| Compound | Symmetry | Case | Theory | Surface energy per unit area [J/m^2] | experiment |
|---|---|---|---|---|---|
| YLiSi | P-62m | (10-10) surface plane, film thickness 6.0 Å | PBEsol | 1.46 | - |
| B1 NbC | - | (001) surface plane, film thickness 13.4 Å | PBE | 1.36 | NbC (Fm-3m): mean surface energy = 2.35 J/m² |